Simulation summary

With DFT-PBE, we obtain for Hf3ZrTi2N6 [Pm] (+1.5% biaxial strain in the (001) plane, other dimensions held) a mean nearest-neighbor separation of 2.217 angstrom, a minimum distance from Ti to its nearest neighbors of 2.187 angstrom and a longest Ti–X distance (X = first-shell neighbor) of 2.301 angstrom.